r2SCAN run on Ge diffusion along the coincidence interface of Rh(111) with O-terminated α-quartz SiO2(0001), matched at 13:4 surface cells, rotated by 13.9°, SiO2 strained by -1.5% and -1.5% (remark: this method missed its lab check; an idealized interface; metastable, as the host can rebuild around the defect) finished: interstitial or interstitialcy Ge defect energy, with the most stable Ge state there as zero = 0.55 eV